Computed values

| Formula | Symmetry | Case | Theory | Remark | Result |
|---|---|---|---|---|---|
| Ca3MnN3 | Cmcm | - | r2SCAN | - | volume 15.2 Å³ per atom |
| V2O3(SeO3)2 | P21/c | W_V, Wyckoff 4e, x = 0.04, y = 0.17, z = 0.43 | r²SCAN+rVV10 with HSE06 band edges | - | unpaired electrons (charge +1) 0.00; unpaired electrons (charge 0) 1 |
| Ru4Al3B2 | P4/mmm | (100) surface, ending in Al over 2 B | r2SCAN | - | work function 4.05 eV |
| In2TeS4 | I4/m | neutral Te vacancy, Te-rich | r²SCAN+rVV10 | - | formation energy 1.93 eV |
| AgZnPO4 | P21 | Zn_i | HSE06 | further charges may be stable | transition level above valence band (+2/0) 2.66 eV; transition level below conduction band (+2/0) 1.23 eV |
| monoclinic AlNbO4 | C2/m | Si_Al | r²SCAN with HSE06 band edges | further charges may be stable | zero phonon line (hole capture at charge 0) 3.75 eV; relaxation energy (hole capture at charge 0) 0.87 eV; mean phonon energy (hole capture at charge 0) 88 meV; lower bound on the Huang Rhys factor (hole capture at charge 0) 9.8; classical barrier to nonradiative capture (hole capture at charge 0) 2.40 eV; emission peak if radiative (hole capture at charge 0) 2.89 eV |
| SrPd2P4 | Fddd | neutral v_Pd, Pd-rich | r2SCAN | - | unrelaxed formation energy 1.48 eV; change of net moment 0.0 μB |
| Co2ZnGe | Fm-3m | (100) surface, ending in half a plane of ZnGe over 2 Co | r2SCAN | - | moment within spheres of topmost atoms (Co) 1.19 μB |